Calculated properties

With r2SCAN on HSE06 geometries, we obtain for W on Hf's site next to interstitial H in HfZrO4 (space group Pc) (polar orthorhombic phase, Hf and Zr in alternate (001) planes, charge -2, spin 1/2, about C1 symmetry, nucleus: W with 1 H at 1.71 Å, 6 O at 2.06 to 2.29 Å and 1 Zr at 2.91 Å, part of the defect and with the most spin) (remark: transition-metal guests' couplings missed their lab check; the orbital term is left out, and may be large; the isotropic part lacks core polarization; in a test radical the isotropic part was over 25% off the all-electron value) an anisotropic ¹⁸³W hyperfine coupling constant b (A∥ = a + 2b) of 18.7 MHz.
Calculations on the aqueous cleavage of the Sn-O bond of Sn(CH3)2(OH)-OSn(OH)2CH3 (a cluster model of a tin-oxo resist) by F⁻ (3 further explicit waters, etchant at 1 mol/L, a path on which the metal first binds the new group) with ωB97M-V/SMD//B3LYP-D4 (remark: this method missed its lab check; includes the metal's uptake of water; the metal may hold too few waters; forms with a further bridge, which can be much lower, were left out) yield a ΔE_elec of the reactant complex vs. separated reactants of -73.1 kJ mol⁻¹, a TS1 (Sn–F bond making, Sn–O bond breaking) ΔEel vs. infinitely separated reactants of -60.5 kJ mol⁻¹, a reaction intermediate electronic energy (bond not yet cleaved, incoming non-water group coordinated to the metal, zero at infinitely separated reactants) of -96.5 kJ mol⁻¹ and an electronic energy of the post-reactive complex measured from the reactants at infinite separation of -78.1 kJ mol⁻¹.
With PBEsol ΔSCF on r2SCAN+rVV10 geometries, we obtain for an N atom (bonded to O and Co) of intact adsorbed Co(CO)3(NO) on bare Rh(111) (coverage 1.01 per nm²) (remark: not checked against measurements; at best metastable, as a reacted form is lower) a N 1s BE shift (adsorbate-free surface WF added, ref. N bound to O and Co in Co(CO)3(NO) gas) of -2.82 eV.
Calculations on Mn migration by the vacancy mechanism in Ti3SiC2 (space group P63/mmc) (on Si's site, paired with a vacancy of Si) with r2SCAN meta-GGA yield a Bader charge on Mn in the most stable configuration of -0.28 e, a local magnetic moment on Mn in the most stable configuration of 3.55 Bohr magnetons, a relaxation volume in the lowest-energy state of 4.4 Å3, a minimum Mn-Ti distance in the ground state of 2.75 Å and a minimum Mn-Si distance in the ground state of 2.82 Å.
Calculations on the intermediate in the aqueous cleavage of the Si-N bond of Si(NHSiH3)2(NH2)-NH2 (a cluster model of silicon nitride) by H3PO4 with H3O⁺ (3 further explicit waters, etchant at 1 mol/L, its parts already together, associative path; at this point: adduct) with B3LYP-D4/C-PCM yield a d(Si–N) for the bond to the leaving group of 2.008 Å, a silicon–oxygen distance in the new bond of 1.781 Å and a new bond–leaving group bond angle of 176 degrees.
With a mean-field microkinetic model on RPBE//rev-vdW-DF2 (worse than guessing on published processes), we obtain for thermal ALD of Cu on Cu(111) from Cu(hfac)(vtms), then O3, then H2 (doses: 10 Pa for 2 s then 100 Pa for 10 s then 100 Pa for 10 s, with 5 s purges, hfac: hexafluoroacetylacetonate, vtms: vinyltrimethylsilane, SiC5H12) (remark: this model missed its lab check; a ligand's loss in the gas isn't simulated, so a lack of growth or a window may be false; the model has no sink for the precursor's carbon, so any that stays limits growth; saturation is unsure, as dense layers rebuild the surface; no growth of Cu; that may be false, as this functional puts deposition too far uphill) a net growth per cycle of copper at a deposition temperature of 300 °C of 0.00 atoms/nm² and a net growth per cycle of copper at a deposition temperature of 400 °C of 0.00 atoms/nm².
Calculations on an N atom (bonded to 2 C and Hf, and to Ta of the surface; N-C 1.47 to 1.49 Å, N-Hf 2.28 Å, N-surface Ta 2.32 Å; one of 2 alike) of intact adsorbed Hf(NEtMe)4 on distorted form of the adsorbate-free c-TaN(100) surface (coverage 0.65 per nm²) with PBEsol ΔSCF on r2SCAN+rVV10 geometries (remark: not checked against measurements; the thin slab distorts; the surface is metastable, as it has a lower form; the slab is probably too thin, so it may be 0.4 eV off; the hole is probably overscreened in this small cell) yield a core-level N 1s binding-energy shift (relative to N bonded to 2 C and Hf in gaseous Hf(NEtMe)4, after adding the adsorbate-free surface's work function) of -0.22 eV.
Calculations on an O atom (bonded to 3 Ga; 3.87 Å from the defect) at interstitial H (charge -1; as a hydroxyl; nearest metals Ga at 2.3 Å, Zn at 2.5 Å, Zn at 2.8 Å, Ga at 2.9 Å and In at 2.9 Å) in amorphous 2:3:1 indium-gallium-zinc oxide with LAK on r2SCAN geometries (remark: such values missed their lab check; a learned potential made the glass; it may ionize in a larger cell; metals trap two of the electrons, and in HSE06 such forms are almost never as stable as charge +1) yield a ¹⁷O quadrupolar coupling constant C_Q of 5.55 MHz.
Calculations on a Si atom (bonded to 3 O at 1.65 to 1.70 Å and 1 Si at 2.41 Å; 1.2 Å from the defect's centre; 5.1 Å into the amorphous SiO2 from the electrode's outer plane) at an O vacancy (3.9 Å into the amorphous SiO2 from the electrode's outer plane) in a stack of TaN(001)/amorphous SiO2/TaN(001) with an excess of 4.0 O atoms nm⁻² with LAK ΔSCF on r2SCAN geometries (remark: atoms' shifts narrowly missed their lab check; one small model of the interface; the frozen core made Si's shifts 12% too large in test molecules) yield a Si 2p core-level shift relative to the same atom in the defect-free structure of -0.94 eV.
With r2SCAN+rVV10, we obtain for Zr(NEtMe)4 adsorbed on bare rutile SnO2(110) (coverage 0.58 per nm², intact) (remark: the gap nearly closes, so it's sensitive to the cell and method; at best metastable, as a reacted form is lower in r2SCAN+rVV10) a shortest N_ads–Sn_surf bond distance of 2.29 Å, a shortest Zr_ads–O_surf bond distance of 2.07 Å, a largest change in zirconium-nitrogen bond length on adsorption of 0.269 Å, a largest change in carbon-nitrogen bond length on adsorption of 0.048 Å and a largest change in carbon-hydrogen bond length on adsorption of -0.013 Å.
With r2SCAN on r2SCAN+rVV10 geometries, we obtain for a surface N atom (bonded to 3 H and Al; donating an H bond to N, donating an H bond to O; 0.1 Å above the adsorbate-free surface's top heavy atom) beside reacted acetic acid (split into C2H3O2 (with no bond to the surface) and H (on N)) on AlN(10-10), with one NH2 on each top Al and one H on each top N (coverage 1.08 per nm²) (remark: other products may be lower) a ground-state Bader charge of N of -1.53 e and a Bader charge on N in the core-hole state, including the charge of the hole of -1.43 e.
With ωB97M-V/SMD//B3LYP-D4, we obtain for the aqueous cleavage of the Si-N bond of Si(NHSiH3)(NH2)2-NHSiH3 (a cluster model of silicon nitride) by HF with H3PO4 (3 further explicit waters, etchant at 1 mol/L, its parts already together, associative path) (remark: this method missed its lab check; probably overstates the barrier, as another protonated group would leave first; ωB97M-V's Si-N barriers are far below those from measured etch rates) a contribution of the gas-phase electronic energy to Δ‡G at T = 25 °C of 3.0 kJ mol⁻¹, a continuum solvation component of the Gibbs free energy barrier at 25 °C of 36.3 kJ mol⁻¹, a zero-point correction to the Gibbs free energy barrier at 25 °C of -5.7 kJ mol⁻¹, a thermal enthalpy contribution to ΔG‡ at 25 °C of 3.1 kJ mol⁻¹ and an entropic contribution (−TΔS‡) to the Gibbs free energy of activation at 25 °C of -6.3 kJ mol⁻¹.